Simulation summary

compound & space group & case & functional & result \\
\hline
Al2C3Ti5 & R-3m & carbon self-interstitial (C_i) & r2SCAN & single-atom carbon binding energy in the host -0.90 eV; effective volume of one added carbon atom 3.0 Å3; total magnetic moment of the cell with one extra C atom relative to the pristine cell 0.00 Bohr magnetons \\
In31P32Ru & Cmm2 & - & r²SCAN+rVV10 & density 4.78 g/cc; energy relative to competing phases 40 meV atom⁻¹; crystal binding energy relative to isolated atoms 3.48 eV/atom; DOS at the Fermi level 0.00 per eV per atom \\
N4YZr3 & R-3m & (01-18) face, slab: large & r2SCAN & ΔE_F* (r2SCAN) -2.705 eV \\
BaCa2MgO8Si2 & P-3 & (01-11) face & r2SCAN & surface energy per unit area 1.1 J/m² \\
LiSc3Se4 & I4/mmm & - & r²SCAN+rVV10 & magnetic moment 0.0 μB/atom \\
Au2EuHg & Cmcm & - & r2SCAN & mean atomic volume 23 Å^3/atom \\
AuBi3O6 & P2/m & - & r2SCAN & bulk modulus K 89 GPa \\
Mg2MnWO6 & R3 & - & r2SCAN & bulk modulus K 146 GPa \\
N5OZr6 & P6_3/mcm & neutral nitrogen vacancy (V_N), N-rich & r2SCAN & ΔEf 3.8 eV \\
Bi2Se4Sn & R-3m & - & HSE06 & calculated energy gap 0.9 eV \\
BInNb2 & P6_3/mmc & - & r²SCAN+rVV10 & formation energy -0.5 eV/atom \\
InMo3S3 & P63/m & - & r²SCAN+rVV10 & mean atomic volume 20 Å^3/atom \\
Ca7Cu16MnS16 & P-3m1 & - & r2SCAN & calculated energy gap 1.3 eV \\
Ba7O32W8Zn & P1 & no spin & B3LYP & calculated smallest direct band-gap energy Eg,dir 6.12 eV; density 6.06 g/cc \\
DyHfN2 & R-3m & neutral nitrogen vacancy (V_N), N-rich & r2SCAN & ΔEf 4.5 eV \\
keutschite (AgAsCu2S4) & - & - & an optimally tuned hybrid (PBE-based, with a spin-orbit correction) & calculated Eg^dir − Eg (optimally tuned hybrid) 0.00 eV \\